Calculated properties

| formula | case | method | remark | result |
|---|---|---|---|---|
| InGaZnO4 (amorphous, low density, 4.75 g/cm³) | Ga atom (bonded to 4 O at 1.77 to 1.88 Å), pristine, quenched model 7 | r2SCAN | such values missed their lab check; a learned potential made the glass | NQCC C_Q for Ga-71 -22.4 MHz; asymmetry parameter η of the electric field gradient tensor 0.87 |
| amorphous Ga2O3 (a-Ga2O3) | Ga atom (bonded to 4 O at 1.82 to 1.90 Å), pristine, quenched model 2 | LAK on r²SCAN geometries | such values missed their lab check; a learned potential made the glass; the sign means little, as η is near 1 | NQCC C_Q for Ga-71 -8.9 MHz |
| amorphous Ga-Zn-O with Ga:Zn = 5:1 | Ga atom (bonded to 5 O at 1.88 to 1.95 Å), pristine, quenched model 2 | r2SCAN | such values missed their lab check; a learned potential made the glass | NQCC C_Q for Ga-71 17.5 MHz; asymmetry parameter η of the electric field gradient tensor 0.19 |
| amorphous Ga-Zn-O with Ga:Zn = 1:1 | Ga atom (neighbours O at 1.80, 1.82, 1.83 and 1.88 Å; nearest metal Ga at 2.90 Å; 2.25 Å from the defect) at interstitial H (charge +1; as a hydroxyl; nearest metals Ga at 2.2 Å, Zn at 2.4 Å, Zn at 2.5 Å, Zn at 2.6 Å and Ga at 2.7 Å) | r2SCAN | such values missed their lab check; a learned potential made the glass | NQCC C_Q for Ga-71 -12.8 MHz; asymmetry parameter η of the electric field gradient tensor 0.52 |
| amorphous InGaZnO_x (In/Ga/Zn molar ratio 1/3/2) | Ga atom (bonded to 4 O at 1.82 to 1.85 Å), pristine, quenched model 2 | HSE06 on r²SCAN geometries | such values missed their lab check; a learned potential made the glass | NQCC C_Q for Ga-71 -12.8 MHz |
| amorphous In-Ga-Zn oxide (In:Ga:Zn = 3:1:1) | Ga atom (bonded to 4 O at 1.82 to 1.90 Å), defect-free, quenched sample 3 | r2SCAN | such values missed their lab check; a learned potential made the glass | NQCC C_Q for Ga-71 30.0 MHz; asymmetry parameter η of the electric field gradient tensor 0.10 |
| amorphous InGaZnO_x (In/Ga/Zn molar ratio 2/2/1) | Ga atom (bonded to 5 O; to 4 O without the defect; 3.98 Å from the defect) at interstitial H (charge -1; as H on metal; nearest metals Zn at 1.6 Å, In at 2.0 Å, In at 3.3 Å, Ga at 3.4 Å and In at 3.6 Å) | r2SCAN | such values missed their lab check; a learned potential made the glass; usually not the lowest form at this charge; includes a lasting rearrangement of the glass | NQCC C_Q for Ga-71 8.2 MHz; asymmetry parameter η of the electric field gradient tensor 0.88 |
| amorphous In-Ga-Zn oxide (In:Ga:Zn = 1:4:1) | Ga atom (bonded to 6 O; 3.86 Å from the defect) at interstitial H (charge -1; as a hydroxyl; nearest metals Ga at 2.4 Å, Zn at 2.5 Å, Zn at 2.5 Å, Ga at 2.8 Å and In at 3.0 Å) | HSE06 on r²SCAN geometries | such values missed their lab check; a learned potential made the glass; it may ionize in a larger cell; metals trap two of the electrons, and in HSE06 such forms are almost never as stable as charge +1 | NQCC C_Q for Ga-71 -7.8 MHz |
| amorphous Ga-Zn-O with Ga:Zn = 2:1 | Ga atom (bonded to 4 O; 2.96 Å from the defect) at an O vacancy holding one H (charge +1; as H on metal; the missing O was bonded to 3 Ga; nearest metals Ga at 1.9 Å, Ga at 2.4 Å, Ga at 2.6 Å, Ga at 3.0 Å and Zn at 3.3 Å) | HSE06 on r²SCAN geometries | such values missed their lab check; a learned potential made the glass; includes a lasting rearrangement of the glass | NQCC C_Q for Ga-71 20.7 MHz |